Calculated properties

splitting of Si(CH3)2(OH)–OSi(OH)3 (a cluster mimicking low-k organosilica) at the Si–O bond by H3PO4 and H3O⁺ acting together in water (3 extra explicit H2O, preassociated etchant at 1 mol/L, alternative to the lowest path found, direct route, no adduct) was studied in LC-ωPBE-D3(BJ)/SMD//B3LYP-D4 (remark: this method missed its lab check), where its Gibbs free energy barrier at 25 °C (largest rise from the reactants or any preceding minimum) equals 100.4 kJ mol⁻¹. the acidic hydrolysis of Si(SiH3)3–Br (a cluster model for Si after halogen-based etching) at its Si–Br bond by H3O⁺ in water (4 extra explicit H2O, [etchant] = 1 M, associative pathway) was studied in ωB97M-V/SMD//B3LYP-D4 (remark: this method missed its lab check; rough, as its top isn't a saddle; probably too high, as the hydronium must stay beside the bond), where its Gibbs free energy barrier at 25 °C (largest rise from the reactants or any preceding minimum) equals 47.9 kJ mol⁻¹, its common logarithm of the transition-state theory (TST) rate per bond per second in 1 molar etchant at 25 °C equals 4.4 and its Eyring log(k2/M⁻¹ s⁻¹) per bond at 25 °C and infinite dilution equals 4.4. the cleavage of the Nb–O bond by HCl in water for the NbO(OH)2-ONbO(OH)2 cluster model of Nb2O5 (3 extra explicit H2O, [preassociated etchant] = 1 M, via initial coordination of the entering group to the metal) was studied in r2SCAN-D4/SMD//B3LYP-D4 (remark: this method missed its lab check; the metal has fewer neighbors than in many solids, so may react far more easily than its film; the metal may hold too few waters; ωB97M-V's barriers on metals are below measured ones; forms with a further bridge, which can be much lower, were left out), where its Gibbs free energy barrier at 25 °C (largest rise from the reactants or any preceding minimum) equals 34.4 kJ mol⁻¹ and its base-10 logarithm of the per-bond Eyring rate in s⁻¹ at 25 °C and a pre-associated etchant concentration of 1 mol L⁻¹ equals 6.8. Ge–Si bond cleavage in GeH3-SiH3 (SiGe cluster model) by OH⁻ and N(CH3)4⁺ in aqueous solution (extra explicit H2O: 3, etchant: 1 mol/L, preassociated, pathway: direct, no adduct) was studied in LC-ωPBE-D3(BJ)/SMD//B3LYP-D4 (remark: this method missed its lab check; ωB97M-V's barriers for Ge and SiGe are far above those from measured etch rates), where its Gibbs free energy barrier at 25 °C (largest rise from the reactants or any preceding minimum) equals 116.9 kJ mol⁻¹ and its base-10 logarithm of the per-bond Eyring rate in s⁻¹ at 25 °C and a pre-associated etchant concentration of 1 mol L⁻¹ equals -7.7. Within PBE0-D3(BJ)/SMD//B3LYP-D4, the breaking of the Ge-Si bond in a cluster model of SiGe, GeH2(SiH3)-SiH3, on reaction with F⁻ in the aqueous phase (microsolvated with 1 extra H2O, 1 mol·L⁻¹ etchant, adduct-free direct route) (remark: this method missed its lab check; with so few waters the barrier may be far off; ωB97M-V's barriers for Ge and SiGe are far above those from measured etch rates) is found to have a Gibbs free energy barrier at 25 °C (largest rise from the reactants or any preceding minimum) of 137.2 kJ mol⁻¹ and a common logarithm of the transition-state theory (TST) rate per bond per second in 1 molar etchant at 25 °C of -11.2. the aqueous cleavage of the Si-N bond of SiF3-NHSiH3 (a cluster model of silicon nitride) by H2F3⁻ (3 further explicit waters, etchant at 1 mol/L, a second alternative to the lowest path found, associative path) was studied in r2SCAN-D4/SMD//B3LYP-D4 (remark: this method missed its lab check; rough, as a constrained structure stands in for a saddle; ωB97M-V's Si-N barriers are far below those from measured etch rates), where its Gibbs free energy barrier at 25 °C (largest rise from the reactants or any preceding minimum) equals 36.0 kJ mol⁻¹. the breaking of the Ge–F bond in Ge(OH)3-F by aqueous HF2⁻ (3 extra explicit H2O, [etchant] = 1 M, associative pathway) was studied in LC-ωPBE-D3(BJ)/SMD//B3LYP-D4 (remark: this method missed its lab check), where its Gibbs free energy barrier at 25 °C (largest rise from the reactants or any preceding minimum) equals 25.3 kJ mol⁻¹ and its common logarithm of the transition-state theory (TST) rate per bond per second in 1 molar etchant at 25 °C equals 8.4. Within r2SCAN-D4/SMD//B3LYP-D4, the aqueous cleavage of the Si-Si bond of Si(SiH3)3-SiH3 (a cluster model of silicon) by acid hydrolysis with H3O⁺ (3 further explicit waters, etchant at 1 mol/L, dissociative path) (remark: this method missed its lab check; probably too high, as the hydronium must stay beside the bond) is found to have a Gibbs free energy barrier at 25 °C (largest rise from the reactants or any preceding minimum) of 202.2 kJ mol⁻¹ and a common logarithm of the transition-state theory (TST) rate per bond per second in 1 molar etchant at 25 °C of -22.6. Within r2SCAN-D4/SMD//B3LYP-D4, acid hydrolysis of the B-O bond in B(OH)2-OSi(OH)3 (a borosilicate glass cluster model) with H3O⁺ in aqueous solution (6 extra explicit H2O, [etchant] = 1 M, associative pathway) (remark: this method missed its lab check; probably too high, as the hydronium must stay beside the bond) is found to have a Gibbs free energy barrier at 25 °C (largest rise from the reactants or any preceding minimum) of 45.4 kJ mol⁻¹ and a common logarithm of the transition-state theory (TST) rate per bond per second in 1 molar etchant at 25 °C of 4.8. Within PBE0-D3(BJ)/SMD//B3LYP-D4, the aqueous cleavage of the Si-C bond of Si(OH)2-CH2 in the ring Si(OH)2CH2(SiH2CH2)2 (a cluster model of SiC or SiCO) by HF2⁻ (3 extra explicit H2O, [etchant] = 1 M, associative pathway) (remark: this method missed its lab check) is found to have a Gibbs free energy barrier at 25 °C (largest rise from the reactants or any preceding minimum) of 153.8 kJ mol⁻¹ and a common logarithm of the transition-state theory (TST) rate per bond per second in 1 molar etchant at 25 °C of -14.2. Within r2SCAN-D4/SMD//B3LYP-D4, HF2⁻-induced splitting of Si(OSiH3)F2-OSiH3 (SiO2 model cluster) at its Si–O bond under aqueous conditions (1 M etchant, 6 more waters treated explicitly, associative channel, distinct from the lowest-lying path found) (remark: this method missed its lab check) is found to have a Gibbs free energy barrier at 25 °C (largest rise from the reactants or any preceding minimum) of 30.2 kJ mol⁻¹. the aqueous cleavage of the Ta-O bond of TaO(OH)2-OTaO(OH)2 (a cluster model of Ta2O5) by acid hydrolysis with H3O⁺ (3 further explicit waters, etchant at 1 mol/L, hydrolysis) was studied in LC-ωPBE-D3(BJ)/SMD//B3LYP-D4 (remark: this method missed its lab check; the metal has fewer neighbors than in many solids, so may react far more easily than its film; the metal may hold too few waters; ωB97M-V's barriers on metals are below measured ones; forms with a further bridge, which can be much lower, were left out), where its Gibbs free energy barrier at 25 °C (largest rise from the reactants or any preceding minimum) equals 69.0 kJ mol⁻¹ and its common logarithm of the transition-state theory (TST) rate per bond per second in 1 molar etchant at 25 °C equals 0.7. the aqueous oxidation of the Si-C bond of Si(OH)2F-CH3 (a cluster model of a low-k organosilicate) by H2O2 (3 further explicit waters, etchant at 1 mol/L, an alternative to the lowest path found, multistep oxidation) was studied in ωB97M-V/SMD//B3LYP-D4 (remark: this method missed its lab check; probably too high, as this functional overestimates saddles with a long O-O bond), where its Gibbs free energy barrier at 25 °C (largest rise from the reactants or any preceding minimum) equals 161.2 kJ mol⁻¹. the OH⁻-induced Si-Si cleavage of Si(OSiH3)(SiH3)2-SiH3 in water (a cluster model of the Si side of the Si/native oxide interface) (3 extra explicit H2O, [etchant] = 1 M, associative pathway) was studied in PBE0-D3(BJ)/SMD//B3LYP-D4 (remark: this method missed its lab check), where its Gibbs free energy barrier at 25 °C (largest rise from the reactants or any preceding minimum) equals 36.2 kJ mol⁻¹ and its common logarithm of the transition-state theory (TST) rate per bond per second in 1 molar etchant at 25 °C equals 6.4. the wet-etch step in which aqueous HCl breaks the In-O bond of In(OH)2(H2O)-OSn(OH)3 (cluster model of an IGZO- or ITO-type oxide of In, Ga, Zn or Sn) (3 extra explicit H2O, [preassociated etchant] = 1 M, via initial coordination of the entering group to the metal) was studied in ωB97M-V/C-PCM//B3LYP-D4 (remark: this method missed its lab check; the metal has fewer neighbors than in many solids, so may react far more easily than its film; the metal may hold too few waters; ωB97M-V's barriers on metals are below measured ones; forms with a further bridge, which can be much lower, were left out), where its Gibbs free energy barrier at 25 °C (largest rise from the reactants or any preceding minimum) equals 53.1 kJ mol⁻¹ and its base-10 logarithm of the per-bond Eyring rate in s⁻¹ at 25 °C and a pre-associated etchant concentration of 1 mol L⁻¹ equals 3.5. Within PBE0-D3(BJ)/SMD//B3LYP-D4, the breaking of the Ti-O bond in a cluster model of TiO2, Ti(OH)3-OTi(OH)3, on reaction with F⁻ in the aqueous phase (no added explicit waters, c(etchant) = 1 mol dm⁻³, path starting with coordination of the new group to the metal) (remark: this method missed its lab check; the metal has fewer neighbors than in many solids, so may react far more easily than its film; the metal may hold too few waters; with so few waters the barrier may be far off; ωB97M-V's barriers on metals are below measured ones; forms with a further bridge, which can be much lower, were left out) is found to have a Gibbs free energy barrier at 25 °C (largest rise from the reactants or any preceding minimum) of 51.7 kJ mol⁻¹ and a common logarithm of the transition-state theory (TST) rate per bond per second in 1 molar etchant at 25 °C of 3.7. Hf–N bond cleavage in HfF3-NHHf(OH)3 (a cluster model of an oxidized hafnium nitride surface) by OH⁻ in aqueous solution (3 additional explicit water molecules, 1 M etchant, hydrolysis) was studied in LC-ωPBE-D3(BJ)/SMD//B3LYP-D4 (remark: this method missed its lab check; the metal has fewer neighbors than in many solids, so may react far more easily than its film; the metal may hold too few waters; ωB97M-V's barriers on metals are below measured ones; forms with a further bridge, which can be much lower, were left out), where its Gibbs free energy barrier at 25 °C (largest rise from the reactants or any preceding minimum) equals 90.7 kJ mol⁻¹ and its common logarithm of the transition-state theory (TST) rate per bond per second in 1 molar etchant at 25 °C equals -3.1. the rupture of the Si–N bond of Si(NHSiH3)F2-NHSiH3 (a molecular model of silicon nitride) by the HF2⁻ anion together with the NH4⁺ cation in water (extra explicit H2O: 3, etchant: 1 mol/L, preassociated, mechanism: associative, path: alternative to lowest found) was studied in PBE0-D3(BJ)/SMD//B3LYP-D4 (remark: this method missed its lab check; ωB97M-V's Si-N barriers are far below those from measured etch rates), where its Gibbs free energy barrier at 25 °C (largest rise from the reactants or any preceding minimum) equals 36.8 kJ mol⁻¹. Within DLPNO-CCSD(T)/CBS//B3LYP-D4 plus ωB97M-V/SMD solvation, the aqueous cleavage of the Si-C bond of Si(OH)3-CH3 (a cluster model of a low-k organosilicate) by HF (2 further explicit waters, etchant at 1 mol/L, a second alternative to the lowest path found, dissociative path) (remark: this method missed its lab check; rough, as a constrained structure stands in for a saddle) is found to have a Gibbs free energy barrier at 25 °C (largest rise from the reactants or any preceding minimum) of 204.1 kJ mol⁻¹. the aqueous cleavage of the Sn-O bond of Sn(OH)3-OIn(OH)2(H2O) (a cluster model of an oxide of In, Ga, Zn or Sn, such as IGZO or ITO) by water (microsolvated by 3 additional waters, hydrolysis in pure water) was studied in PBE0-D3(BJ)/SMD//B3LYP-D4 (remark: this method missed its lab check; the metal has fewer neighbors than in many solids, so may react far more easily than its film; the metal may hold too few waters; ωB97M-V's barriers on metals are below measured ones; forms with a further bridge, which can be much lower, were left out), where its Gibbs free energy barrier at 25 °C (largest rise from the reactants or any preceding minimum) equals 47.3 kJ mol⁻¹ and its common logarithm of the transition-state theory (TST) rate per bond per second in pure water at 25 °C equals 4.5. the aqueous cleavage of the Ge-Ge bond of GeH3-GeH3 (a cluster model of germanium) by HF2⁻ with NH4⁺ (extra explicit H2O: 3, etchant: 1 mol/L, preassociated, pathway: direct, no adduct) was studied in r2SCAN-D4/SMD//B3LYP-D4 (remark: this method missed its lab check; ωB97M-V's barriers for Ge and SiGe are far above those from measured etch rates), where its Gibbs free energy barrier at 25 °C (largest rise from the reactants or any preceding minimum) equals 143.7 kJ mol⁻¹ and its base-10 logarithm of the per-bond Eyring rate in s⁻¹ at 25 °C and a pre-associated etchant concentration of 1 mol L⁻¹ equals -12.4. the aqueous cleavage of the Si-N bond of Si(NHSiH3)(NH2)2-NH2 (a cluster model of silicon nitride) by HF2⁻ with NH4⁺ (3 further explicit waters, etchant at 1 mol/L, its parts already together, an alternative to the lowest path found, associative path) was studied in LC-ωPBE-D3(BJ)/SMD//B3LYP-D4 (remark: this method missed its lab check; ωB97M-V's Si-N barriers are far below those from measured etch rates), where its Gibbs free energy barrier at 25 °C (largest rise from the reactants or any preceding minimum) equals 31.3 kJ mol⁻¹. the aqueous oxidation of the Si-Si bond of Si(SiH3)(OH)2-SiH3 (a cluster model of silicon) by Br2 (3 further explicit waters, etchant at 1 mol/L, one-step oxidation) was studied in ωB97M-V/SMD//B3LYP-D4 (remark: this method missed its lab check), where its Gibbs free energy barrier at 25 °C (largest rise from the reactants or any preceding minimum) equals 70.3 kJ mol⁻¹, its common logarithm of the transition-state theory (TST) rate per bond per second in 1 molar etchant at 25 °C equals 0.5 and its Eyring log(k2/M⁻¹ s⁻¹) per bond at 25 °C and infinite dilution equals 0.5. the Ge wet-etch step modeled by Ge-Ge cleavage of the Ge(GeH3)(OH)F-GeH3 cluster with HF in water (1 M etchant, 3 more waters treated explicitly, associative channel, distinct from the lowest-lying path found) was studied in LC-ωPBE-D3(BJ)/SMD//B3LYP-D4 (remark: this method missed its lab check; ωB97M-V's barriers for Ge and SiGe are far above those from measured etch rates), where its Gibbs free energy barrier at 25 °C (largest rise from the reactants or any preceding minimum) equals 160.2 kJ mol⁻¹.